Computed values

At the HSEsol level, zinc-blende indium monophosphide [No. 216] shows an elastic modulus C33 of 106 GPa, an elastic modulus C44 of 48.7 GPa and an elastic modulus C66 of 48.7 GPa. As measured, InP (F-43m) has a C44 of 44.2 GPa (zinc-blende, single crystal, 298 K, average of three measurements, ultrasound velocity).

According to AM05, LiCrGe2O6 pyroxene has an elastic modulus C33 of 155 GPa, an elastic modulus C44 of 56.9 GPa and an elastic modulus C66 of 62.6 GPa.

According to BEEF-vdW, titanite (calcium titanosilicate) [No. 15] has an elastic modulus C33 of 235 GPa, an elastic modulus C44 of 53.0 GPa and an elastic modulus C66 of 68.7 GPa.

According to PBE0, orthorhombic barium zinc fluoride [No. 36] has an elastic modulus C33 of 83.8 GPa, an elastic modulus C44 of 18.4 GPa and an elastic modulus C66 of 27.8 GPa.

According to revPBE, TiP-type molybdenum monocarbide has an elastic modulus C33 of 464 GPa, an elastic modulus C44 of 157 GPa and an elastic modulus C66 of 175 GPa.

According to PBE0, InVO4 [Cmcm] has an elastic modulus C33 of 152 GPa, an elastic modulus C44 of 50.1 GPa and an elastic modulus C66 of 38.4 GPa.

According to HSEsol, rock-salt YbSe [Fm-3m] has an elastic modulus C33 of 133 GPa, an elastic modulus C44 of 29.7 GPa and an elastic modulus C66 of 29.7 GPa.

According to DFT-LDA, CaZn2 [Imma] has an elastic modulus C33 of 84.1 GPa, an elastic modulus C44 of 24.6 GPa and an elastic modulus C66 of 17.7 GPa.